DFT results

CsRbTeO3 [P6_3, No. 173] | DFT-PBE | calculated bandgap energy 3.92 eV
Sr3Ni2O5F2 [I4/mmm, No. 139] | DFT (r2SCAN) | largest site-resolved magnetic moment 0.94 μ_B | volume magnetization μ0M 0.00 T | magnitude of the spin polarisation of the Fermi-level density of states 0.0 % | energy advantage of parallel spin alignment over the best alternative arrangement -96 meV per magnetic atom